{"formula": "the gas-phase dissociation NbCl5(PMe3)⁻ → NbCl4(PMe3) + Cl⁻", "xc": "ωB97M-V//ωB97X-D3(BJ)", "remark": "not checked against measurements", "dissociation energy at 0 K [eV]": 2.27}
{"formula": "the gas-phase dissociation TeCl(OtBu)⁺ → Te(OtBu)⁺ + Cl", "xc": "ωB97M-V//ωB97X-D3(BJ)", "remark": "not checked against measurements", "dissociation energy at 0 K [eV]": 2.60}
{"formula": "gas-phase dissociation Ni(dmae)2⁻ → Ni(dmae) + dmae⁻", "case": "dmae: 2-dimethylaminoethoxo", "xc": "ωB97M-V//ωB97X-D3(BJ)", "remark": "not checked against measurements", "dissociation energy at 0 K [eV]": 2.83}
{"formula": "the gas-phase dissociation TeCl(NEt2)⁺ → Te(NEt2) + Cl⁺", "xc": "ωB97M-V//ωB97X-D3(BJ)", "remark": "not checked against measurements; the ion is at best metastable", "dissociation energy at 0 K [eV]": 8.06}
{"formula": "gas-phase dissociation S(OEt)2⁺ → S(OEt)⁺ + OEt", "xc": "ωB97M-V//ωB97X-D3(BJ)", "remark": "not checked against measurements; a structure keeps a stray imaginary mode", "dissociation energy at 0 K [eV]": 3.47}
{"formula": "gas-phase dissociation TeCl(NHtBu)⁻ → Te(NHtBu)⁻ + Cl", "xc": "ωB97M-V//ωB97X-D3(BJ)", "remark": "not checked against measurements", "dissociation energy at 0 K [eV]": 2.66}
{"formula": "gas-phase dissociation GeMe3(dmp)⁺ (rearranged) → GeMe3⁺ + dmp", "case": "dmp: 3-dimethylaminopropyl", "xc": "ωB97M-V//ωB97X-D3(BJ)", "remark": "not checked against measurements", "dissociation energy at 0 K [eV]": 2.33}
{"formula": "the gas-phase dissociation SbCl2(NEtMe)⁺ → SbCl(NEtMe) + Cl⁺", "xc": "ωB97M-V//ωB97X-D3(BJ)", "remark": "not checked against measurements; the ion is at best metastable", "dissociation energy at 0 K [eV]": 8.46}
{"formula": "gas-phase dissociation SbH(NEtMe)2⁻ → SbH(NEtMe)⁻ + NEtMe", "xc": "ωB97M-V//ωB97X-D3(BJ)", "remark": "not checked against measurements; the ion is at best metastable", "dissociation energy at 0 K [eV]": 0.96}
{"formula": "gas-phase dissociation LaCl2(NHtBu)⁺ (rearranged) → LaCl(NHtBu)⁺ + Cl", "xc": "ωB97M-V//ωB97X-D3(BJ)", "remark": "not checked against measurements", "dissociation energy at 0 K [eV]": 2.64}
{"formula": "the gas-phase dissociation Hf(NMe2)2(NEtMe)⁺ → Hf(NMe2)(NEtMe) + NMe2⁺ (rearranged)", "xc": "ωB97M-V//ωB97X-D3(BJ)", "remark": "not checked against measurements", "dissociation energy at 0 K [eV]": 4.31}
{"formula": "gas-phase dissociation Co(C2Me2)(CO)2(NO)⁺ → Co(CO)2(NO) + MeC≡CMe⁺", "case": "C2Me2: 2-butyne", "xc": "ωB97M-V//ωB97X-D3(BJ)", "remark": "not checked against measurements; spin-contaminated", "dissociation energy at 0 K [eV]": 3.48}
{"formula": "dissociation of Cr(CO)4(PF3)⁺ into Cr(CO)3(PF3) and CO⁺ in the gas phase", "xc": "ωB97M-V//ωB97X-D3(BJ)", "remark": "not checked against measurements; far from the other functionals; a ground state's spin is unsure", "dissociation energy at 0 K [eV]": 8.27}
{"formula": "gas-phase dissociation Rh(CO)(NH3)⁻ → Rh(NH3)⁻ (as loosely held pieces) + CO", "xc": "ωB97M-V//ωB97X-D3(BJ)", "remark": "not checked against measurements; unsure, as CCSD(T) disagrees", "dissociation energy at 0 K [eV]": 2.68}
{"formula": "gas-phase dissociation V(OH)(OEt)3⁺ → V(OH)(OEt)2 + OEt⁺ (rearranged)", "xc": "ωB97M-V//ωB97X-D3(BJ)", "remark": "not checked against measurements", "dissociation energy at 0 K [eV]": 2.53}
{"formula": "gas-phase dissociation MnCp(CO)(PH3)⁺ → Mn(CO)(PH3) + Cp⁺", "xc": "ωB97M-V//ωB97X-D3(BJ)", "remark": "not checked against measurements; a ground state's spin is unsure", "dissociation energy at 0 K [eV]": 6.38}
{"formula": "gas-phase dissociation V(NtBu)F3⁻ → V(NtBu)F2⁻ + F", "xc": "ωB97M-V//ωB97X-D3(BJ)", "remark": "not checked against measurements", "dissociation energy at 0 K [eV]": 5.26}
{"formula": "gas-phase dissociation Cu(nacnac)(SMe2)⁺ → Cu(nacnac) + Me2S⁺", "case": "nacnac: N,N'-dimethyl-2,4-pentanediiminato", "xc": "ωB97M-V//ωB97X-D3(BJ)", "remark": "not checked against measurements", "dissociation energy at 0 K [eV]": 3.44}
{"formula": "loss of Cl⁻ from gaseous Nb(CF3)Cl4⁻ to give Nb(CF3)Cl3", "xc": "ωB97M-V//ωB97X-D3(BJ)", "remark": "not checked against measurements", "dissociation energy at 0 K [eV]": 2.86}
{"formula": "gas-phase dissociation IrCp(CO)(thf)⁺ → Ir(CO)(thf)⁺ + Cp", "case": "thf: tetrahydrofuran", "xc": "ωB97M-V//ωB97X-D3(BJ)", "remark": "not checked against measurements", "dissociation energy at 0 K [eV]": 4.17}
{"formula": "gas-phase dissociation NbF5(py)⁻ → NbF4(py) + F⁻", "case": "py: pyridine", "xc": "ωB97M-V//ωB97X-D3(BJ)", "remark": "not checked against measurements", "dissociation energy at 0 K [eV]": 3.38}
{"formula": "gas-phase dissociation CoCp(PF3)⁺ → Co(PF3) + Cp⁺", "xc": "ωB97M-V//ωB97X-D3(BJ)", "remark": "not checked against measurements; a ground state's spin is unsure; spin-contaminated", "dissociation energy at 0 K [eV]": 5.11}
{"formula": "gas-phase dissociation Sn(NMe2)4⁺ → Sn(NMe2)3 + NMe2⁺ (rearranged)", "xc": "ωB97M-V//ωB97X-D3(BJ)", "remark": "not checked against measurements", "dissociation energy at 0 K [eV]": 1.11}
{"formula": "gas-phase dissociation Cu(nacnac)(CNMe)⁺ → Cu(CNMe) + nacnac⁺ (rearranged)", "case": "CNMe: methyl isocyanide, nacnac: N,N'-dimethyl-2,4-pentanediiminato", "xc": "ωB97M-V//ωB97X-D3(BJ)", "remark": "not checked against measurements", "dissociation energy at 0 K [eV]": 2.59}